Relaxed structures from a DFT study of Be on Ga's site next to Ti on Ga's site in Ga2O3 (C2/m)

They can include metastable forms and reference structures, such as a clean host or a free molecule. Learned potentials proposed many of the starting structures, and made any amorphous part.

A periodic cell (BeGa66O102Ti, charge +1, net moment 1 μB), relaxed in HSE06:
170
Lattice="-3.3664 -4.563 -11.2802 -1.3865 -12.168 5.6401 -10.8923 6.084 -5.6401" pbc="T T T"
Ga -13.558 1.519 -15.263
O -13.106 -4.565 -13.471
O -13.102 -1.515 -13.492
O -13.103 1.528 -13.486
Ga -10.195 -3.017 -12.952
Ga -10.209 0.053 -12.933
O -9.228 -1.486 -12.654
O -9.222 -4.549 -12.645
Ga -13.446 -6.085 -12.323
Ga -13.443 -3.026 -12.346
Ga -13.442 -0.003 -12.331
O -5.41 -4.556 -11.656
O -11.552 -3.04 -11.658
O -11.537 -6.082 -11.605
O -11.559 0.012 -11.638
O -13.58 -7.567 -10.885
O -7.46 -6.079 -10.917
O -13.582 -4.6 -10.884
O -7.474 -3.039 -10.915
O -13.601 -1.532 -10.916
Ga -11.682 -7.656 -10.286
Ga -11.683 -4.513 -10.286
Ga -11.715 -10.653 -10.222
Ga -5.568 -6.082 -10.233
Ga -5.586 -3.041 -10.24
Ga -11.72 -1.519 -10.218
Ga -11.712 1.509 -10.221
O -9.805 -7.588 -9.897
O -3.653 -6.081 -9.916
O -9.806 -4.582 -9.897
O -9.809 -1.534 -9.915
O -9.807 1.512 -9.908
Ga -8.812 -9.12 -9.619
Ga -8.785 -6.085 -9.603
Ga -8.817 -3.05 -9.618
Ga -8.825 -0.012 -9.616
O -12.047 -12.163 -9.072
O -12.044 -9.106 -9.081
O -5.901 -7.603 -9.072
O -5.901 -4.555 -9.079
O -12.046 -3.065 -9.077
O -5.903 -1.514 -9.071
O -12.058 -0.012 -9.064
O -12.048 3.038 -9.08
O -11.955 -6.084 -8.922
O -8.371 -12.146 -7.839
O -8.392 -9.095 -7.838
O -8.297 -6.082 -7.846
O -8.389 -3.07 -7.839
O -8.371 -0.025 -7.841
Ga -5.461 -13.691 -7.304
Ga -5.462 -10.645 -7.296
Ga -11.576 -9.002 -7.302
Ga -5.463 -7.601 -7.291
Ga -5.457 -4.559 -7.298
Ga -11.573 -3.163 -7.3
Ga -5.452 -1.519 -7.296
Ga -11.589 -0.051 -7.288
Ga -11.589 3.02 -7.3
Be -11.49 -6.082 -7.052
O -4.472 -12.169 -6.995
O -10.63 -10.575 -7.012
O -4.465 -9.128 -6.993
O -10.662 -7.441 -7.007
O -4.463 -6.08 -7.009
O -10.659 -4.723 -7.003
O -4.444 -3.032 -7.022
O -10.626 -1.592 -7.005
O -10.613 1.489 -7.007
O -10.605 4.551 -7.018
Ga -8.702 -13.675 -6.69
Ga -8.716 -10.62 -6.686
Ga -8.745 -7.571 -6.691
Ga -8.739 -4.593 -6.689
Ga -2.55 -3.08 -6.655
Ga -8.709 -1.545 -6.683
Ga -8.696 1.501 -6.685
O -12.877 -6.08 -6.093
O -6.808 -13.685 -6.006
O -6.812 -10.637 -6.004
O -12.951 -9.09 -6.02
O -6.806 -7.606 -5.998
O -6.798 -4.554 -6.004
O -6.796 -1.523 -6.009
O -6.793 1.505 -6.01
O -8.867 -12.161 -5.274
O -8.868 -9.115 -5.277
O -8.84 -6.082 -5.269
O -2.71 -4.558 -5.27
O -8.857 -3.05 -5.276
O -2.7 -1.49 -5.295
O -8.854 -0.011 -5.272
O -8.848 3.037 -5.279
Ga -6.99 -12.16 -4.603
Ga -6.978 -9.111 -4.604
Ga -13.069 -7.617 -4.6
Ga -6.954 -6.085 -4.603
Ga -6.957 -3.05 -4.606
Ga -6.962 -0.006 -4.594
Ga -6.958 3.043 -4.595
O -5.049 -15.214 -4.27
O -5.067 -12.164 -4.275
O -5.052 -9.114 -4.261
O -11.176 -7.615 -4.267
O -5.038 -6.081 -4.267
O -11.17 -4.558 -4.255
O -5.033 -3.034 -4.281
O -11.185 -1.521 -4.253
O -5.041 0.002 -4.286
O -11.183 1.519 -4.26
Ga -4.092 -13.691 -4.04
Ga -4.094 -10.636 -4.038
Ga -10.199 -9.141 -3.974
Ga -4.052 -7.598 -3.976
Ga -10.192 -6.09 -3.989
Ga -4.06 -4.558 -3.972
Ga -10.185 -3.036 -3.97
Ga -4.052 -1.514 -3.983
Ga -10.195 0.001 -3.973
Ga -10.197 3.043 -3.989
O -7.291 -10.644 -3.433
O -7.294 -7.604 -3.43
O -7.287 -4.563 -3.438
O -7.293 -1.526 -3.432
O -7.292 1.523 -3.442
O -3.606 -13.639 -2.236
O -3.606 -10.693 -2.235
O -9.742 -9.147 -2.201
O -3.596 -7.608 -2.199
O -9.74 -6.099 -2.21
O -3.6 -4.557 -2.2
O -9.737 -3.042 -2.187
O -3.598 -1.513 -2.209
O -3.608 1.532 -2.209
Ga -6.839 -10.65 -1.659
Ga -6.831 -7.611 -1.659
Ga -6.821 -4.567 -1.671
Ga -6.83 -1.515 -1.656
O -5.798 -12.168 -1.376
O -5.829 -9.139 -1.377
O -5.843 -6.09 -1.366
O -11.99 -4.562 -1.364
O -5.85 -3.038 -1.359
Ti -3.833 -12.167 -1.111
Ga -10.074 -7.622 -1.052
Ga -10.073 -4.586 -1.068
Ga -3.936 -9.085 -1.011
Ga -3.931 -6.073 -1.042
Ga -3.93 -3.034 -1.043
Ga -3.935 0.007 -1.049
O -2.055 -9.159 -0.375
O -8.181 -7.614 -0.365
O -2.047 -6.097 -0.353
O -8.182 -4.564 -0.379
O -2.043 -3.045 -0.363
O -4.087 -10.676 0.345
O -4.097 -7.61 0.374
O -10.232 -6.074 0.362
O -4.099 -4.559 0.37
Ga -2.172 -10.641 1.036
Ga -2.201 -7.597 1.056
Ga -2.205 -4.558 1.052
O -6.423 -9.126 1.355
O -6.435 -6.076 1.363
Ga -5.441 -10.647 1.654
Ga -5.453 -7.598 1.666
O -2.517 -12.168 2.176
O -2.543 -9.128 2.198
O -2.55 -6.08 2.212
Ga -2.081 -12.176 3.968

A periodic cell (BeGa66O102Ti), relaxed in HSE06:
170
Lattice="-3.3664 -4.563 -11.2802 -1.3865 -12.168 5.6401 -10.8923 6.084 -5.6401" pbc="T T T"
Ga -13.565 1.525 -15.262
O -13.108 -4.564 -13.459
O -13.109 -1.513 -13.48
O -13.109 1.524 -13.488
Ga -10.209 -3.019 -12.932
Ga -10.199 0.052 -12.939
O -9.222 -4.547 -12.639
O -9.226 -1.491 -12.646
Ga -13.448 -6.091 -12.316
Ga -13.433 -3.029 -12.322
Ga -13.449 0.012 -12.33
O -5.409 -4.561 -11.658
O -11.543 -6.065 -11.612
O -11.553 -3.032 -11.631
O -11.552 0.008 -11.648
O -13.584 -7.576 -10.889
O -7.462 -6.082 -10.917
O -13.59 -4.576 -10.861
O -7.466 -3.044 -10.92
O -13.596 -1.537 -10.898
Ga -11.699 -1.51 -10.268
Ga -11.713 -10.644 -10.226
Ga -11.704 -7.621 -10.212
Ga -5.568 -6.084 -10.239
Ga -5.572 -3.04 -10.242
Ga -11.713 1.528 -10.232
Ti -11.726 -4.648 -10.063
O -9.798 -7.597 -9.913
O -3.656 -6.081 -9.911
O -9.798 -4.576 -9.91
O -9.801 -1.538 -9.906
O -9.8 1.51 -9.905
Ga -8.813 -9.126 -9.624
Ga -8.782 -6.101 -9.601
Ga -8.79 -3.043 -9.619
Ga -8.817 -0.01 -9.615
O -12.042 -12.161 -9.075
O -12.038 -9.112 -9.068
O -5.902 -7.608 -9.078
O -5.905 -4.56 -9.083
O -5.916 -1.522 -9.074
O -12.038 -0.021 -9.079
O -12.04 3.049 -9.087
O -11.978 -6.035 -8.974
O -12.005 -3.098 -9.049
O -8.371 -12.15 -7.846
O -8.389 -9.097 -7.843
O -8.3 -6.081 -7.846
O -8.391 -3.072 -7.839
O -8.368 -0.021 -7.838
Ga -5.455 -10.647 -7.295
Ga -11.575 -9.004 -7.289
Ga -5.466 -7.608 -7.294
Ga -5.465 -4.562 -7.299
Ga -5.432 -1.512 -7.298
Ga -11.589 -0.042 -7.299
Ga -11.587 3.028 -7.312
Ga -11.554 -3.149 -7.229
Be -11.513 -6.081 -7.121
O -4.466 -12.171 -7.001
O -10.62 -10.58 -7.012
O -4.461 -9.127 -6.999
O -10.661 -7.445 -7.017
O -4.472 -6.085 -7.008
O -10.65 -4.714 -7.002
O -4.462 -3.046 -7.014
O -10.613 -1.577 -7.008
O -10.611 1.495 -7.009
O -10.602 4.553 -7.005
Ga -8.696 -13.677 -6.697
Ga -8.709 -10.624 -6.69
Ga -8.757 -7.574 -6.691
Ga -8.744 -4.595 -6.68
Ga -2.544 -3.035 -6.691
Ga -8.694 -1.54 -6.677
Ga -8.693 1.506 -6.678
O -12.846 -6.078 -6.062
O -6.807 -13.687 -6.013
O -6.813 -10.64 -6.011
O -12.934 -9.119 -6.008
O -6.813 -7.606 -6.004
O -6.806 -4.558 -6.002
O -6.795 -1.526 -6.009
O -6.795 1.51 -6.004
O -8.863 -12.166 -5.275
O -8.869 -9.117 -5.279
O -8.843 -6.082 -5.267
O -2.709 -4.567 -5.276
O -8.858 -3.046 -5.274
O -2.692 -1.512 -5.292
O -8.851 -0.007 -5.267
O -8.849 3.038 -5.27
Ga -6.98 -12.165 -4.596
Ga -6.979 -9.112 -4.606
Ga -13.066 -7.586 -4.645
Ga -6.959 -6.082 -4.602
Ga -6.953 -3.046 -4.603
Ga -6.952 -0.001 -4.592
Ga -6.956 3.041 -4.592
O -5.046 -15.207 -4.281
O -5.063 -12.17 -4.285
O -5.06 -9.114 -4.28
O -11.171 -7.615 -4.253
O -5.044 -6.08 -4.271
O -5.035 -3.035 -4.272
O -11.178 -1.518 -4.252
O -5.037 -0.001 -4.272
O -11.179 1.52 -4.259
O -11.167 -4.552 -4.247
Ga -4.07 -13.686 -3.985
Ga -4.108 -10.642 -3.977
Ga -10.198 -9.139 -3.97
Ga -4.064 -7.601 -3.976
Ga -10.197 -6.086 -3.985
Ga -4.056 -4.559 -3.981
Ga -10.184 -3.035 -3.961
Ga -4.035 -1.517 -3.996
Ga -10.191 0.002 -3.964
Ga -10.196 3.045 -3.978
O -7.296 -10.641 -3.437
O -7.301 -7.599 -3.434
O -7.291 -4.559 -3.435
O -7.296 -1.522 -3.431
O -7.294 1.522 -3.43
O -3.597 -13.695 -2.223
O -3.6 -10.629 -2.223
O -9.741 -9.143 -2.195
O -3.596 -7.608 -2.205
O -9.738 -6.091 -2.204
O -3.6 -4.564 -2.204
O -9.726 -3.038 -2.184
O -3.603 -1.518 -2.21
O -3.608 1.53 -2.212
Ga -6.826 -10.656 -1.658
Ga -6.842 -7.605 -1.661
Ga -6.835 -4.561 -1.661
Ga -6.834 -1.51 -1.655
O -5.818 -12.166 -1.381
O -5.851 -9.125 -1.371
O -5.85 -6.084 -1.371
O -11.984 -4.564 -1.362
O -5.853 -3.035 -1.363
Ga -3.847 -12.165 -1.071
Ga -3.932 -3.04 -1.051
Ga -3.932 0.004 -1.059
Ga -3.937 -9.128 -1.042
Ga -10.074 -7.614 -1.047
Ga -3.934 -6.087 -1.044
Ga -10.068 -4.575 -1.047
O -2.042 -9.129 -0.356
O -8.186 -7.608 -0.363
O -2.042 -6.093 -0.36
O -8.182 -4.559 -0.362
O -2.042 -3.045 -0.369
O -4.08 -10.653 0.35
O -4.096 -7.607 0.365
O -10.233 -6.075 0.369
O -4.097 -4.563 0.365
Ga -2.176 -10.672 1.004
Ga -2.202 -4.566 1.044
Ga -2.205 -7.613 1.055
O -6.426 -9.131 1.366
O -6.432 -6.082 1.362
Ga -5.427 -10.65 1.643
Ga -5.447 -7.605 1.655
O -2.526 -12.171 2.188
O -2.536 -9.139 2.198
O -2.543 -6.084 2.209
Ga -2.077 -12.174 3.965
Ga -2.089 -9.133 3.972

A periodic cell (BeGa66O102Ti, charge -1, net moment 1 μB), relaxed in HSE06:
170
Lattice="-3.3664 -4.563 -11.2802 -1.3865 -12.168 5.6401 -10.8923 6.084 -5.6401" pbc="T T T"
Ga -13.576 1.521 -15.267
O -13.111 -4.563 -13.483
O -13.121 -1.527 -13.485
O -13.123 1.5 -13.5
Ga -10.204 -2.998 -12.937
Ga -10.187 0.107 -12.926
O -9.219 -4.535 -12.656
O -9.23 -1.468 -12.648
Ga -13.427 -6.087 -12.312
Ga -13.45 -3.043 -12.324
Ga -13.444 -0.001 -12.327
O -5.409 -4.56 -11.656
O -11.552 -0.002 -11.65
O -11.551 -6.065 -11.64
O -11.555 -3.032 -11.648
O -13.593 -7.614 -10.894
O -7.458 -6.078 -10.928
O -13.608 -4.562 -10.912
O -7.466 -3.041 -10.914
O -13.61 -1.525 -10.916
Ga -11.681 1.545 -10.303
Ga -5.573 -6.082 -10.241
Ga -11.709 -4.575 -10.24
Ga -5.576 -3.037 -10.239
Ga -11.714 -1.517 -10.237
Ga -11.726 -10.599 -10.121
Ga -11.717 -7.659 -10.125
O -9.781 -7.605 -9.906
O -3.663 -6.087 -9.922
O -9.796 -4.561 -9.924
O -9.799 -1.528 -9.905
O -9.791 1.505 -9.893
Ga -8.811 -9.139 -9.616
Ga -8.803 -6.077 -9.632
Ga -8.812 -3.046 -9.617
Ga -8.809 -0.012 -9.611
O -12.046 -12.167 -9.061
O -5.908 -7.604 -9.082
O -12.045 -6.087 -9.071
O -5.898 -4.559 -9.077
O -12.044 -3.051 -9.079
O -5.904 -1.517 -9.076
O -12.042 0.009 -9.094
O -12.023 3.042 -9.098
O -11.991 -9.128 -8.929
O -8.295 -9.18 -7.87
O -8.358 -6.043 -7.863
O -8.38 -12.164 -7.842
O -8.364 -3.037 -7.839
O -8.355 -0.006 -7.836
Ga -5.446 -13.695 -7.298
Ga -5.466 -10.657 -7.296
Be -11.55 -9.142 -7.318
Ga -5.468 -7.609 -7.297
Ga -11.594 -6.176 -7.297
Ga -5.432 -4.552 -7.297
Ga -11.587 -3.079 -7.302
Ga -5.433 -1.529 -7.298
Ga -11.593 -0.011 -7.32
Ga -11.582 3.038 -7.32
O -4.457 -12.174 -7.01
O -10.664 -10.504 -7.029
O -4.477 -9.132 -7.012
O -10.688 -7.75 -7.036
O -4.471 -6.091 -7.012
O -10.62 -4.615 -7.01
O -4.43 -3.039 -7.018
O -10.612 -1.539 -7.011
O -10.606 1.511 -7.006
O -10.593 4.559 -7.006
Ga -8.704 -13.679 -6.685
Ga -8.765 -10.638 -6.696
Ti -8.793 -7.629 -6.689
Ga -8.696 -4.557 -6.681
Ga -2.456 -3.042 -6.719
Ga -8.692 -1.521 -6.676
Ga -8.691 1.521 -6.684
O -12.869 -9.13 -6.07
O -6.801 -13.69 -6.01
O -6.801 -10.663 -5.999
O -6.797 -7.602 -5.989
O -12.934 -6.084 -6.005
O -6.785 -4.55 -6.001
O -6.789 -1.522 -6.005
O -6.799 1.516 -6.002
O -8.863 -12.178 -5.276
O -8.841 -9.195 -5.251
O -8.851 -6.021 -5.256
O -2.701 -4.565 -5.291
O -8.848 -3.03 -5.269
O -2.694 -1.52 -5.29
O -8.85 -0.001 -5.269
O -8.854 3.04 -5.269
Ga -13.054 -7.639 -4.663
Ga -6.965 -12.159 -4.607
Ga -6.963 -9.134 -4.597
Ga -6.957 -6.076 -4.59
Ga -6.947 -3.039 -4.589
Ga -6.952 0.005 -4.591
Ga -6.957 3.06 -4.591
O -5.049 -15.207 -4.281
O -5.048 -12.164 -4.276
O -5.047 -9.125 -4.265
O -11.148 -7.593 -4.267
O -5.04 -6.076 -4.268
O -11.181 -4.554 -4.254
O -5.031 -3.038 -4.271
O -11.18 -1.524 -4.267
O -5.035 -0.003 -4.271
O -11.188 1.52 -4.273
Ga -4.066 -13.685 -3.984
Ga -4.061 -10.646 -3.977
Ga -10.199 -9.139 -3.985
Ga -4.062 -7.602 -3.981
Ga -10.182 -6.066 -3.954
Ga -4.038 -4.559 -3.994
Ga -10.187 -3.039 -3.967
Ga -4.032 -1.521 -3.996
Ga -10.2 0.001 -3.977
Ga -10.203 3.041 -3.98
O -7.289 -10.652 -3.427
O -7.301 -7.602 -3.434
O -7.285 -4.552 -3.419
O -7.288 -1.514 -3.432
O -7.286 1.531 -3.436
O -3.609 -13.668 -2.218
O -3.605 -10.644 -2.202
O -9.746 -9.13 -2.202
O -3.601 -7.604 -2.205
O -9.724 -6.075 -2.181
O -3.597 -4.56 -2.212
O -9.729 -3.045 -2.191
O -3.599 -1.516 -2.213
O -3.606 1.53 -2.204
Ga -6.838 -10.646 -1.654
Ga -6.851 -7.6 -1.652
Ga -6.845 -4.552 -1.633
Ga -6.842 -1.5 -1.65
O -5.85 -12.165 -1.363
O -5.852 -9.121 -1.37
O -5.853 -6.079 -1.377
O -11.983 -4.569 -1.368
O -5.851 -3.027 -1.367
Ga -3.937 -6.08 -1.05
Ga -3.933 -3.04 -1.056
Ga -3.937 0.005 -1.054
Ga -3.936 -12.17 -1.042
Ga -3.936 -9.125 -1.044
Ga -10.059 -7.606 -1.034
Ga -10.063 -4.561 -1.014
O -2.042 -9.133 -0.364
O -8.189 -7.621 -0.358
O -2.043 -6.089 -0.373
O -2.04 -3.042 -0.378
O -8.179 -4.556 -0.32
O -4.095 -10.647 0.367
O -4.095 -7.609 0.364
O -10.227 -6.073 0.389
O -4.096 -4.565 0.355
Ga -2.201 -10.66 1.048
Ga -2.201 -7.613 1.04
Ga -2.209 -4.567 1.04
O -6.428 -6.092 1.346
O -6.427 -9.129 1.365
Ga -5.442 -10.647 1.659
Ga -5.445 -7.606 1.658
O -2.522 -12.189 2.189
O -2.542 -9.132 2.206
O -2.528 -6.094 2.198
Ga -2.079 -12.176 3.965

A periodic cell (BeGa66O102Ti, charge +1, net moment 1 μB), relaxed in DD-r2SCAN (26.5% exact exchange):
170
Lattice="-3.3153 -4.5262 -11.2031 -1.3831 -12.0698 5.6015 -10.7797 6.0349 -5.6015" pbc="T T T"
Ga -13.398 1.504 -15.16
O -12.948 -4.529 -13.38
O -12.945 -1.504 -13.401
O -12.946 1.512 -13.397
Ga -10.079 -2.992 -12.864
Ga -10.092 0.052 -12.845
O -9.11 -4.512 -12.561
O -9.114 -1.475 -12.571
Ga -13.292 -3.003 -12.262
Ga -13.294 -6.036 -12.239
Ga -13.291 -0.005 -12.247
O -5.335 -4.52 -11.573
O -11.418 -3.015 -11.575
O -11.425 0.01 -11.556
O -11.404 -6.033 -11.523
O -13.433 -7.508 -10.814
O -7.372 -6.031 -10.846
O -13.435 -4.561 -10.814
O -7.386 -3.015 -10.845
O -13.454 -1.52 -10.846
Ga -11.586 -10.568 -10.152
Ga -11.553 -7.597 -10.218
Ga -5.498 -6.034 -10.165
Ga -11.555 -4.474 -10.217
Ga -5.515 -3.018 -10.172
Ga -11.591 -1.505 -10.15
Ga -11.583 1.499 -10.155
O -9.696 -7.526 -9.824
O -3.603 -6.034 -9.846
O -9.698 -4.546 -9.824
O -9.699 -1.521 -9.845
O -9.696 1.5 -9.838
Ga -8.705 -9.046 -9.552
Ga -8.71 -3.025 -9.551
Ga -8.717 -0.012 -9.551
Ga -8.678 -6.035 -9.535
O -11.923 -12.067 -9.01
O -11.92 -9.033 -9.018
O -5.836 -7.543 -9.012
O -5.837 -4.52 -9.017
O -11.922 -3.039 -9.015
O -5.839 -1.503 -9.011
O -11.934 -0.009 -9.003
O -11.926 3.016 -9.019
O -11.835 -6.035 -8.865
O -8.267 -12.049 -7.787
O -8.286 -9.023 -7.786
O -8.193 -6.033 -7.791
O -8.283 -3.043 -7.786
O -8.267 -0.023 -7.789
Ga -11.454 -8.931 -7.252
Ga -5.396 -4.524 -7.25
Ga -11.451 -3.136 -7.251
Ga -11.47 2.997 -7.252
Ga -5.401 -10.56 -7.249
Ga -5.402 -7.541 -7.244
Ga -5.395 -1.51 -7.249
Ga -11.47 -0.049 -7.241
O -4.413 -12.071 -6.95
O -10.512 -10.491 -6.967
O -10.538 -7.387 -6.958
Be -11.36 -6.033 -6.995
O -4.405 -6.033 -6.965
O -10.536 -4.68 -6.954
O -4.386 -3.009 -6.978
O -10.509 -1.577 -6.961
O -10.496 1.478 -6.963
O -10.488 4.515 -6.972
O -4.407 -9.055 -6.95
Ga -8.604 -13.565 -6.645
Ga -8.617 -10.536 -6.641
Ga -8.642 -7.511 -6.643
Ga -8.637 -4.554 -6.641
Ga -2.51 -3.057 -6.616
Ga -8.611 -1.531 -6.637
Ga -8.599 1.49 -6.639
O -6.728 -13.575 -5.962
O -6.732 -10.553 -5.96
O -12.813 -9.019 -5.975
O -6.726 -7.546 -5.954
O -12.736 -6.031 -6.039
O -6.718 -4.516 -5.959
O -6.717 -1.51 -5.965
O -6.714 1.493 -5.965
O -2.665 -1.479 -5.263
O -8.775 -12.063 -5.243
O -8.774 -9.043 -5.245
O -8.745 -6.033 -5.235
O -2.676 -4.522 -5.24
O -8.763 -3.025 -5.243
O -8.762 -0.011 -5.24
O -8.756 3.011 -5.247
Ga -6.915 -12.063 -4.574
Ga -6.903 -9.037 -4.574
Ga -12.935 -7.554 -4.568
Ga -6.879 -6.035 -4.571
Ga -6.882 -3.025 -4.574
Ga -6.888 -0.006 -4.563
Ga -6.884 3.018 -4.564
O -4.978 -3.009 -4.25
O -4.984 0.002 -4.256
O -4.996 -15.095 -4.24
O -5.012 -12.067 -4.242
O -4.998 -9.039 -4.232
O -11.061 -7.553 -4.231
O -4.984 -6.031 -4.236
O -11.056 -4.523 -4.22
O -11.071 -1.511 -4.222
O -11.07 1.505 -4.229
Ga -4.042 -13.584 -4.013
Ga -4.044 -10.548 -4.011
Ga -4.001 -7.535 -3.951
Ga -10.078 -6.041 -3.96
Ga -3.999 -1.502 -3.955
Ga -10.087 3.017 -3.962
Ga -10.087 -9.067 -3.946
Ga -4.007 -4.521 -3.947
Ga -10.074 -3.012 -3.942
Ga -10.085 -0.001 -3.947
O -7.222 -10.558 -3.411
O -7.225 -7.542 -3.406
O -7.218 -4.525 -3.414
O -7.223 -1.513 -3.408
O -7.223 1.509 -3.419
O -3.556 -13.537 -2.225
O -3.555 -10.6 -2.224
O -9.634 -9.073 -2.186
O -3.548 -7.545 -2.188
O -9.632 -6.049 -2.194
O -3.553 -4.52 -2.186
O -9.629 -3.017 -2.173
O -3.551 -1.501 -2.194
O -3.559 1.519 -2.195
Ga -6.778 -10.562 -1.65
Ga -6.757 -4.53 -1.659
Ga -6.767 -7.55 -1.648
Ga -6.767 -1.503 -1.645
O -5.743 -12.071 -1.372
O -5.768 -9.066 -1.372
O -5.781 -6.041 -1.36
O -11.87 -4.525 -1.357
O -5.789 -3.014 -1.352
Ti -3.796 -12.069 -1.1
Ga -9.972 -4.548 -1.059
Ga -3.891 -9.012 -1.01
Ga -9.973 -7.56 -1.044
Ga -3.888 -6.024 -1.036
Ga -3.889 -3.01 -1.036
Ga -3.893 0.007 -1.041
O -2.029 -9.084 -0.37
O -8.098 -7.552 -0.359
O -8.099 -4.528 -0.373
O -2.018 -3.02 -0.358
O -2.023 -6.047 -0.35
O -4.049 -10.589 0.339
O -4.059 -7.549 0.365
O -10.136 -6.026 0.356
O -4.062 -4.522 0.363
Ga -2.15 -10.556 1.03
Ga -2.181 -7.538 1.045
Ga -2.186 -4.523 1.042
O -6.364 -9.052 1.348
O -6.375 -6.027 1.357
Ga -5.385 -10.561 1.643
Ga -5.395 -7.536 1.653
O -2.505 -12.07 2.163
O -2.53 -9.056 2.182
O -2.536 -6.033 2.194
Ga -2.072 -12.077 3.941
Ga -2.085 -9.054 3.947

A periodic cell (BeGa66O102Ti), relaxed in DD-r2SCAN (26.5% exact exchange):
170
Lattice="-3.3153 -4.5262 -11.2031 -1.3831 -12.0698 5.6015 -10.7797 6.0349 -5.6015" pbc="T T T"
Ga -13.405 1.512 -15.156
O -12.952 -4.528 -13.366
O -12.952 -1.503 -13.386
O -12.953 1.51 -13.395
Ga -10.094 -2.996 -12.842
Ga -10.085 0.05 -12.849
O -9.11 -4.512 -12.553
O -9.115 -1.48 -12.56
Ga -13.298 -6.042 -12.231
Ga -13.285 -3.005 -12.236
Ga -13.298 0.011 -12.243
O -5.334 -4.524 -11.574
O -11.42 0.006 -11.562
O -11.411 -6.017 -11.527
O -11.421 -3.011 -11.545
O -13.438 -7.515 -10.817
O -7.374 -6.033 -10.846
O -13.45 -4.538 -10.791
O -7.377 -3.018 -10.849
O -13.45 -1.524 -10.827
Ga -11.585 -10.559 -10.154
Ga -5.498 -6.036 -10.17
Ga -5.502 -3.016 -10.172
Ga -11.572 -1.495 -10.192
Ga -11.586 1.518 -10.162
Ga -11.577 -7.56 -10.135
Ti -11.598 -4.606 -9.996
O -9.688 -7.536 -9.841
O -3.605 -6.033 -9.839
O -9.682 -4.537 -9.837
O -9.691 -1.525 -9.833
O -9.692 1.499 -9.833
Ga -8.706 -9.053 -9.556
Ga -8.681 -3.015 -9.55
Ga -8.674 -6.053 -9.532
Ga -8.711 -0.007 -9.547
O -11.92 -12.065 -9.01
O -11.916 -9.042 -9.003
O -5.838 -7.547 -9.015
O -5.841 -4.524 -9.02
O -11.886 -3.062 -8.983
O -5.851 -1.511 -9.01
O -11.916 -0.017 -9.014
O -11.919 3.027 -9.023
O -11.857 -5.993 -8.907
O -8.269 -12.053 -7.792
O -8.285 -9.025 -7.789
O -8.198 -6.031 -7.791
O -8.285 -3.044 -7.783
O -8.265 -0.018 -7.784
Ga -11.469 3.005 -7.261
Ga -5.396 -10.561 -7.245
Ga -11.456 -8.934 -7.237
Ga -5.408 -7.546 -7.244
Ga -5.406 -4.526 -7.25
Ga -11.434 -3.119 -7.178
Ga -5.371 -1.5 -7.247
Ga -11.47 -0.039 -7.247
Be -11.395 -6.033 -7.089
O -4.409 -12.072 -6.955
O -10.504 -10.497 -6.965
O -4.405 -9.054 -6.953
O -10.541 -7.39 -6.971
O -4.415 -6.037 -6.962
O -10.531 -4.67 -6.96
O -4.405 -3.022 -6.968
O -10.496 -1.56 -6.96
O -10.495 1.486 -6.962
O -10.486 4.518 -6.958
Ga -8.6 -13.568 -6.65
Ga -8.612 -10.539 -6.643
Ga -8.657 -7.513 -6.643
Ga -8.644 -4.556 -6.632
Ga -2.506 -3.011 -6.644
Ga -8.596 -1.525 -6.63
Ga -8.596 1.496 -6.631
O -6.729 -13.576 -5.967
O -6.734 -10.555 -5.965
O -12.798 -9.047 -5.962
O -6.736 -7.545 -5.958
O -12.714 -6.028 -6.018
O -6.728 -4.52 -5.956
O -6.716 -1.512 -5.962
O -6.716 1.498 -5.958
O -2.66 -1.5 -5.26
O -8.772 -12.067 -5.242
O -8.778 -9.043 -5.245
O -8.751 -6.032 -5.232
O -2.676 -4.531 -5.242
O -8.766 -3.021 -5.24
O -8.759 -0.006 -5.233
O -8.757 3.013 -5.236
Ga -6.908 -12.067 -4.565
Ga -6.908 -9.038 -4.572
Ga -12.936 -7.524 -4.613
Ga -6.887 -6.032 -4.568
Ga -6.88 -3.021 -4.57
Ga -6.879 -0.001 -4.56
Ga -6.883 3.016 -4.559
O -5.01 -12.074 -4.253
O -4.993 -15.086 -4.249
O -5.008 -9.038 -4.248
O -11.06 -7.552 -4.22
O -4.991 -6.03 -4.238
O -11.056 -4.515 -4.215
O -4.982 -3.009 -4.239
O -11.067 -1.506 -4.219
O -4.983 -0.001 -4.239
O -11.067 1.507 -4.226
Ga -4.02 -13.576 -3.958
Ga -10.089 -6.036 -3.957
Ga -4.006 -4.522 -3.953
Ga -3.983 -1.504 -3.967
Ga -4.062 -10.556 -3.949
Ga -10.09 -9.063 -3.941
Ga -4.014 -7.538 -3.947
Ga -10.075 -3.01 -3.932
Ga -10.081 0.002 -3.936
Ga -10.087 3.02 -3.949
O -7.228 -10.556 -3.411
O -7.234 -7.538 -3.408
O -7.223 -4.521 -3.408
O -7.229 -1.509 -3.405
O -7.227 1.509 -3.405
O -3.552 -13.586 -2.208
O -3.555 -10.541 -2.209
O -9.636 -9.067 -2.18
O -3.55 -7.546 -2.19
O -9.634 -6.04 -2.188
O -3.554 -4.527 -2.189
O -9.62 -3.013 -2.168
O -3.557 -1.506 -2.195
O -3.562 1.517 -2.196
Ga -6.762 -10.57 -1.645
Ga -6.778 -7.544 -1.648
Ga -6.772 -4.524 -1.647
Ga -6.771 -1.499 -1.642
O -5.757 -12.068 -1.374
O -5.79 -9.051 -1.363
O -5.789 -6.035 -1.362
O -11.865 -4.526 -1.354
O -5.792 -3.011 -1.355
Ga -3.807 -12.067 -1.064
Ga -3.891 0.004 -1.05
Ga -3.895 -9.053 -1.035
Ga -9.974 -7.551 -1.038
Ga -3.892 -6.037 -1.036
Ga -9.968 -4.537 -1.037
Ga -3.891 -3.016 -1.042
O -8.105 -7.546 -0.355
O -2.018 -6.042 -0.353
O -8.101 -4.522 -0.352
O -2.018 -3.02 -0.362
O -2.019 -9.053 -0.349
O -4.044 -10.566 0.344
O -4.06 -7.545 0.36
O -10.139 -6.027 0.364
O -4.06 -4.526 0.36
Ga -2.158 -10.585 0.997
Ga -2.186 -7.551 1.048
Ga -2.183 -4.529 1.037
O -6.368 -9.057 1.36
O -6.374 -6.034 1.357
Ga -5.371 -10.564 1.633
Ga -5.392 -7.544 1.645
O -2.513 -12.071 2.174
O -2.524 -9.065 2.184
O -2.53 -6.035 2.195
Ga -2.067 -12.075 3.938
Ga -2.081 -9.059 3.945
